Computed values

rhombohedral SnGeGa4Se8 (R3m, No. 160), same cell size and shape as SnGeIn4Se8; GGA-PBEsol; mean distance to the nearest neighbour: 2.680 Å; mean distance from the Ga site to its first shell of neighbours: 2.723 Å
trigonal TiMoS2Te2 (P3m1, No. 156), same cell size and shape as ZrMoS2Te2; r2SCAN+D3(BJ); mean distance to the nearest neighbour: 2.557 Å; mean distance from the Ti site to its 3 nearest neighbours: 2.416 Å
LaY5Sb6 (C2/m), +1.5% shear strain between [100] and [010]; r²SCAN; mean distance to the nearest neighbour: 3.098 Å; shortest distance from Sb to its first shell of neighbours: 3.078 Å; longest distance from Sb to its first shell of neighbours: 3.216 Å
trigonal TiVSTe3 (P3m1, No. 156), same cell size and shape as TiTaSTe3; rVV10; mean distance to the nearest neighbour: 2.660 Å; mean distance from the V site to its 3 nearest neighbours: 2.390 Å
cubic BaPtSi (P2_13, No. 198), same cell size and shape as BaRhSi; r²SCAN; mean distance to the nearest neighbour: 2.624 Å; mean distance from the Pt site to its 3 nearest neighbours: 2.381 Å
CV2 (Pbcn), +2% uniaxial strain along [100], other dimensions held; r²SCAN; mean distance to the nearest neighbour: 2.011 Å; shortest distance from V to its first shell of neighbours: 2.011 Å; longest distance from V to its first shell of neighbours: 2.049 Å
tetragonal WPd2Pt (I4/mmm, No. 139), (001)-plane biaxial strain: +4.5%, cell clamped out of plane; r²SCAN; mean distance to the nearest neighbour: 2.837 Å; shortest distance from Pt to its first shell of neighbours: 2.837 Å; longest distance from Pt to its first shell of neighbours: 2.858 Å
tetragonal CaZrO3 (I4/mcm, No. 140), same cell size and shape as SrZrO3; HSE; mean distance to the nearest neighbour: 2.191 Å; mean distance from the Ca site to its 8 nearest neighbours: 2.718 Å
orthorhombic SrSc2S3O (Cmc2_1, No. 36), (001)-plane biaxial strain: +2.25%, cell clamped out of plane; HSE; mean distance to the nearest neighbour: 2.400 Å; shortest distance from Sr to its first shell of neighbours: 2.868 Å; longest distance from Sr to its first shell of neighbours: 3.415 Å
hexagonal RbKNaAs (P6_3mc, No. 186), same cell size and shape as RbKNaSb; r²SCAN; mean distance to the nearest neighbour: 3.456 Å; mean distance from the As site to its 3 nearest neighbours: 3.272 Å
orthorhombic SrRuO3, [010]–[100] shear strain: +1.12%; GGA-PBEsol; mean distance to the nearest neighbour: 2.073 Å; shortest distance from Ru to its first shell of neighbours: 1.977 Å; longest distance from Ru to its first shell of neighbours: 1.984 Å
monoclinic Zn5SeTe4 (Cm, No. 8), +3% [001] uniaxial strain, lateral dimensions fixed; r²SCAN; mean distance to the nearest neighbour: 2.594 Å; shortest distance from Te to its first shell of neighbours: 2.650 Å; longest distance from Te to its first shell of neighbours: 2.702 Å
tetragonal Ti5MoRu4 (P4/mmm, No. 123), [001]–[110] shear strain: +1.5%; r²SCAN; mean distance to the nearest neighbour: 2.642 Å; shortest distance from Ru to its first shell of neighbours: 2.624 Å; longest distance from Ru to its first shell of neighbours: 2.699 Å
orthorhombic Sn4SSe3 (Cmmm, No. 65), same cell size and shape as Ge4SSe3; r²SCAN; mean distance to the nearest neighbour: 2.759 Å; mean distance from the Sn site to its 6 nearest neighbours: 2.782 Å
monoclinic Ni3Pd3Sn2 (P2_1/m, No. 11), [001]–[010] shear strain: +3%; r²SCAN; mean distance to the nearest neighbour: 2.590 Å; shortest distance from Sn to its first shell of neighbours: 2.538 Å; longest distance from Sn to its first shell of neighbours: 3.239 Å
β-Sn (I41/amd), +2.4% uniaxial strain along [001], other dimensions held; r²SCAN; mean distance to the nearest neighbour: 3.044 Å; shortest distance from Sn to its first shell of neighbours: 3.044 Å; longest distance from Sn to its first shell of neighbours: 3.292 Å
tetragonal CaCuAsF (P4/nmm, No. 129), +1% [100] uniaxial strain, lateral dimensions fixed; r²SCAN; mean distance to the nearest neighbour: 2.386 Å; shortest distance from Ca to its first shell of neighbours: 2.319 Å; longest distance from Ca to its first shell of neighbours: 2.330 Å
Sc2NbB6 (P6/mmm), +3.6% shear strain between [11-20] and [1-100]; r²SCAN; mean distance to the nearest neighbour: 2.001 Å; shortest distance from B to its first shell of neighbours: 1.758 Å; longest distance from B to its first shell of neighbours: 1.865 Å
trigonal In6Ag2Ga (P-3m1, No. 164), same cell size and shape as Mg6Ag2Ga; r²SCAN; mean distance to the nearest neighbour: 2.847 Å; mean distance from the In site to its 14 nearest neighbours: 3.133 Å
monoclinic FeCoPd4Ni5 (Cm, No. 8), (001)-plane biaxial strain: +3%, cell clamped out of plane; GGA-PBEsol; mean distance to the nearest neighbour: 2.507 Å; shortest distance from Co to its first shell of neighbours: 2.478 Å; longest distance from Co to its first shell of neighbours: 2.700 Å
hexagonal ScNiGa (P-62m, No. 189), same cell size and shape as ScPdGa; r²SCAN; mean distance to the nearest neighbour: 2.677 Å; mean distance from the Ni site to its 9 nearest neighbours: 2.743 Å
monoclinic Ga4N2PAs (Cm, No. 8), [010]–[100] shear strain: +1.12%; r²SCAN; mean distance to the nearest neighbour: 2.079 Å; shortest distance from Ga to its first shell of neighbours: 1.955 Å; longest distance from Ga to its first shell of neighbours: 2.388 Å
Mo3Co2Ni (P-6m2), on the lattice of Mo3Ru2Ni; r²SCAN; mean distance to the nearest neighbour: 2.672 Å; mean distance from the Co site to its 12 nearest neighbours: 2.716 Å
tetragonal EuNiSi3 (I4mm, No. 107), same cell size and shape as EuNiGe3; GGA-PBEsol; mean distance to the nearest neighbour: 2.513 Å; mean distance from the Si site to its first shell of neighbours: 2.356 Å
Sc2C (P-3m1), -2.25% biaxial strain in the (0001) plane, other dimensions held; r²SCAN; mean distance to the nearest neighbour: 2.251 Å; shortest distance from Sc to its first shell of neighbours: 2.251 Å; longest distance from Sc to its first shell of neighbours: 2.251 Å
trigonal Ni9BiSb2O3 (P-3m1, No. 164), [0001]–[1-100] shear strain: +3.6%; r²SCAN; mean distance to the nearest neighbour: 2.134 Å; shortest distance from Sb to its first shell of neighbours: 2.734 Å; longest distance from Sb to its first shell of neighbours: 2.846 Å
rhombohedral Ti4Te3SeH4I4 (R3m, No. 160), same cell size and shape as Hf4Te3SeH4I4; r2SCAN+rVV10; mean distance to the nearest neighbour: 2.479 Å; mean distance from the Ti site to its 3 nearest neighbours: 2.149 Å
monoclinic TiRh2Al5 (Cm, No. 8), same cell size and shape as TiNi2Al5; r²SCAN; mean distance to the nearest neighbour: 2.518 Å; mean distance from the Rh site to its 11 nearest neighbours: 2.644 Å
orthorhombic Ti3TeSe (Cmcm, No. 63), same cell size and shape as V3TeSe; r2SCAN+D3(BJ); mean distance to the nearest neighbour: 2.567 Å; mean distance from the Ti site to its first shell of neighbours: 2.815 Å
rhombohedral Hf2TaSe6 (R-3, No. 148), (0001)-plane biaxial strain: +1.6%, cell clamped out of plane; r2SCAN+D3(BJ); mean distance to the nearest neighbour: 2.628 Å; shortest distance from Se to its first shell of neighbours: 2.616 Å; longest distance from Se to its first shell of neighbours: 2.669 Å
orthorhombic Cu2GeSTe2 (Imm2, No. 44), [100]–[010] shear strain: +0.75%; r²SCAN; mean distance to the nearest neighbour: 2.386 Å; shortest distance from Te to its first shell of neighbours: 2.548 Å; longest distance from Te to its first shell of neighbours: 2.618 Å
Zr2AgNi3In2 (P-4m2), +3% uniaxial strain along [001], other dimensions held; r²SCAN; mean distance to the nearest neighbour: 2.760 Å; shortest distance from Ni to its first shell of neighbours: 2.718 Å; longest distance from Ni to its first shell of neighbours: 3.353 Å